DFT results

formula & space group & case & method & density of states within about 0.4 eV of the Fermi level [states/eV per atom] \\
\hline
InAlNSb & R3m & Se substituting for N, 25% Se & DFT-LDA & 0.213 \\
ordered Hf$_{0.5}$Ti$_{0.5}$Se$_{2}$ & P-3m1 & neutral vacant Se site (VSe) (next to 3 Ti), 24-atom supercell & rev-vdW-DF2 & 0.523 \\